Simulation summary

formula  space group  system  theory  remark  result
Tl2MnSiSe4  I-42m  (100) surface plane, 4.0 Å film  PBEsol+SOC  not the ground state  maximum local spin moment 4.238 μ_B; max. abs. orbital moment on a single atom 0.020 μ_B
CdInPS  R3m  gold-for-cadmium substitution (Au_Cd), 1 in 7  RS-DDH  -  maximum local spin moment 0.087 μ_B
Ru2Ni2Cu3  R3m  (11-20) surface plane, 3.9 Å film  HSE06  doubtful  maximum local spin moment 1.461 μ_B
TiGaF6  R-3  -  r²SCAN  -  maximum local spin moment 0.791 μ_B